otherwise H-passivated Si(001)-(2×1) surface, band of the symmetric Si-B stretch of BH2 bonded to two Si (mixed with the motion of the slab's own bonds; one mode per cell) at the reacting site after the step B2H6(g) → BH3* + BH3(g) (at the two atoms of one dimer (bare Si and bare Si)), 2.4 nm² supercell by DFT (PBEsol) (remark: not checked against measurements; the product may have lower forms) => per-cell infrared absorption intensity for light polarized normal to the surface 0.8 km/mol